[GGA-PBEsol] Mg4KSb3 (R-3m, No. 166): Debye temperature ΘD from the average sound velocity = 248.0 K
[GGA-PBEsol] Rb4HI3 (Cmmm, No. 65): Debye temperature ΘD from the average sound velocity = 117.3 K
[GAM] ZnCdBe2S4 (P3m1, No. 156): Debye temperature ΘD from the average sound velocity = 380.2 K
[GGA-PBEsol] MoCu3N4 (Pmn21, No. 31): Debye temperature ΘD from the average sound velocity = 431.1 K